According to r²SCAN, tetragonal NiPdCuAu intermetallic [I4̄m2] has a magnetic moment on the gold atom of 0.04 μ_B.